formula	space group	lab value	functional	binding energy per atom relative to free atoms (SOC included) [eV/atom]
Ta2O5	C2/m	Ta2O5 (phase not stated): cohesive energy 7.16 eV per atom (atomization enthalpy at 298 K, from measured heats, thermochemical cycle)	r²SCAN+rVV10	7.38
CaHfF6	Cmme, orthorhombic	-	r²SCAN	5.82
RbNaHfCl6	P-31c, trigonal	-	r²SCAN+rVV10	4.01
C13H17Cl2N5O2Pt	P-1	-	r²SCAN+rVV10	4.65
Hf3Zr3CoAl2	P-62m	-	r²SCAN	5.54
Y6IrO12	R-3, rhombohedral	-	r²SCAN	6.68
Y9Mg4Pt	P63/mmc, hexagonal	-	r²SCAN	3.77
C2H12Cl4N4O2OsS2	P-4, tetragonal	-	r²SCAN+rVV10	3.83
C4H12Cl9NW3	P-3m1	-	r²SCAN+rVV10	3.99
TaFeRuAl	F-43m, cubic	-	r²SCAN	5.99
NiPt2S4	Fd-3m, cubic	-	r²SCAN	4.25
K4HfS4	P-1, triclinic	-	r²SCAN+rVV10	4.08